Simulation summary

compound	symmetry	case	theory	result
tetragonal Sc5Ru4Au	#123	(101) surface plane, 9.4 Å film	WC	density of states within about 0.2 eV of the Fermi level 0.792 states/eV per atom
LaPt2B2C	I4/mmm	(100) surface, 5.8 Å film	MVS	density of states within about 0.2 eV of the Fermi level 0.492 states/eV per atom
trigonal PtPd3Te8	#164	(10-10) surface plane, 7.0 Å film	GGA-PBEsol	density of states within about 0.2 eV of the Fermi level 0.223 states/eV per atom
rhombohedral Cu3Al4	#166	-	r2SCAN+D3(BJ)	density of states within about 0.2 eV of the Fermi level 0.306 states/eV per atom
orthorhombic ScZr2Co	#62	(001) surface plane, 8.5 Å film	GGA-PBEsol	density of states within about 0.2 eV of the Fermi level 1.447 states/eV per atom
tetragonal SrCaAg2	#123	(110) surface plane, 5.3 Å film	r2SCAN+D3(BJ)-ATM	density of states within about 0.2 eV of the Fermi level 0.813 states/eV per atom
tetragonal CoPt	#129	(001) surface plane, 21.7 Å film	GGA-PBEsol	density of states within about 0.2 eV of the Fermi level 1.075 states/eV per atom; spin polarisation near the Fermi level -50.71 %; largest spin moment on one atom 1.891 μB
Rh2Ga5	C2/c	(001) surface, 7.1 Å film	GGA-PBEsol	density of states within about 0.2 eV of the Fermi level 0.351 states/eV per atom
Sr2Ag	Pnma	(001) surface, 11.1 Å film	HISS	density of states within about 0.2 eV of the Fermi level 0.584 states/eV per atom
monoclinic La2NiAgZn	#11	-	mBEEF	density of states within about 0.2 eV of the Fermi level 0.773 states/eV per atom
tetragonal VWSn	#139	(101) surface plane, 9.4 Å film	HSE	density of states within about 0.2 eV of the Fermi level 0.611 states/eV per atom
TiTaMo2	Cmcm	-	GGA-PBEsol	density of states within about 0.2 eV of the Fermi level 1.227 states/eV per atom